Calculated properties

crystal & symmetry & theory & result \\
\hline
HfNbC$_{2}$ & I4$_{1}$/amd, No. 141 & AM05 & density of states within about 0.2 eV of the Fermi energy 0.267 states/eV per atom \\
L12 AuCu$_{3}$ & - & r2SCAN meta-GGA & density of states within about 0.2 eV of the Fermi energy 0.244 states/eV per atom; mean magnitude of the group velocity on the Fermi surface 9.198 10⁵ m/s \\